First-principles data

Q: What does PET-OMAD-S (machine-learned potential) give for the (11-20) surface of HgZnTe2 in R3m (4.4 Å film)?
A: The surface energy σ is 0.2 J/m2.

Q: What does PET-OMat-S (machine-learned potential) give for a (100)-oriented surface of Ge2NiTi in Pmn2_1 (7.7 Å thick film)?
A: The surface energy σ is 1.1 J/m2.

Task: estimate the PET-OMat-S (machine-learned potential) result for a (010)-oriented surface of Ge2PdPt in P2_1/m (5.5 Å thick film).
Answer: surface energy σ 1.0 J/m2

Q: What does r2SCAN meta-GGA give for a (10-11)-oriented surface of hexagonal GST124 (7.5 Å thick film) (remark: doubtful: it includes the strain energy of another functional's geometry)?
A: The surface energy σ is 0.2 J/m2.

Q: What does GGA-PBEsol give for a (001)-oriented surface of MoSi2-type Ni2Ta (15.6 Å thick film)?
A: The surface energy σ is 2.7 J/m2.

Task: estimate the GGA-PBE result for a (010)-oriented surface of As3Ga2In in Imm2 (12.5 Å thick film).
Answer: surface energy σ 0.5 J/m2

Q: What does PET-OMat-S (machine-learned potential) give for a (100)-oriented surface of Mg4PdZn in C2/m (20.2 Å thick film)?
A: The surface energy σ is 0.7 J/m2.

Q: What does PET-OMAD-S (machine-learned potential) give for a (11-20)-oriented surface of PbS3Sn4Te2 in R3m (6.5 Å thick film)?
A: The surface energy σ is 0.5 J/m2.